HgBe3Te4 (mercury beryllium telluride) (No. 121) by r2SCAN => magnetic moment per atom 0.00 μB per atom
Pb2SiSe4 (No. 13) by r2SCAN => magnetic moment per atom 0.00 μB per atom
Ba2PtO (I4/mcm) by HSE06 => magnetic moment per atom 0.00 μB per atom
ThIrSb (thorium iridium antimonide) (No. 186) by r2SCAN => magnetic moment per atom 0.00 μB per atom